First-principles data

Within DFT (PBE), a two-dimensional (2D) nanosheet of MoSSe is found to have a calculated direct band gap of 1.702 eV.
Ni3IrSi4 in Cc (+1.6% uniaxial strain along [001]) was studied in GFN1-xTB (tight binding), where its volume per atom equals 14.3 Å³/atom.
CrWSi4 in Cmmm (+1.6% biaxial strain in the (001) plane, other dimensions held) was studied in BLYP, where its DOS near E_F (about ±0.2 eV) equals 0.099 states/eV per atom.
Within HSE03, RhSb3 in Im-3 (on the lattice of CoSb3) is found to have a calculated electronic band gap of 0.23 eV.
Within SevenNet-0+D3(BJ) (machine-learned potential), WMoSe4 in P-6m2 (+3.6% biaxial strain in the (0001) plane) is found to have a wavenumber of the lowest-lying optical phonon at the Brillouin zone centre (negative if imaginary) of 14.82 cm⁻¹.
Within DFT (PBEsol), Si5GeSb8 in Pm is found to have a volume per atom of 32.3 Å³/atom.
Within GW (G₀W₀@PBE), rhombohedral perovskite AlBiO3 (+2% biaxial strain in the (0001) plane) is found to have a calculated electronic band gap of 3.83 eV.
RuMnPtNi in Pmmm was studied in revPBE, where its DOS near E_F (about ±0.2 eV) equals 1.078 states/eV per atom, its Fermi-surface average of v_F equals 3.112 10⁵ m/s, its spin polarization ratio near the Fermi energy equals 33.25 % and its highest spin magnetic moment among all atomic sites equals 2.855 μ_B.
Within SevenNet-l3i5 (machine-learned potential), Ge2SeTe in Cm (+2% biaxial strain in the (010) plane, other dimensions held) is found to have a ΔE vs. the undeformed cell of 4.120 meV atom⁻¹ and a mean in-plane stress σ_∥ (positive = tensile) of 1.188 GPa.
cubic silver oxide was studied in DFT (PBEsol), where its elastic tensor component C11 equals 89.38 GPa, its elastic tensor component C12 equals 87.21 GPa and its elastic tensor component C44 equals -2.11 GPa.
Os2LiRb2O6 in R-3 was studied in DFT-LDA (remark: doubtful: it includes the strain energy of another functional's geometry), where its enthalpy of formation equals -1.51 eV/atom.
Ti2ZrBa3O9 in P-3m1 was studied in DFT (PBEsol), where its volume per atom equals 13.3 Å³/atom.
W3ZrSi4 in Pmm2 was studied in revPBE (remark: doubtful: it includes the strain energy of another functional's geometry), where its enthalpy of formation equals -0.09 eV/atom.
SnLa2TiO6 in R-3 was studied in MACE-MPA-0 (machine-learned potential), where its wavenumber of the lowest-lying optical phonon at the Brillouin zone centre (negative if imaginary) equals -116.3 cm⁻¹.
Within DFT (PBE), ZnCoTe2 in P3m1 (+1.5% biaxial strain in the (11-20) plane) is found to have a calculated electronic band gap of 0.00 eV.
BiSbSe3 in R3m was studied in PET-OMAD-S+D3(BJ) (machine-learned potential), where its enthalpy of formation equals -0.32 eV/atom.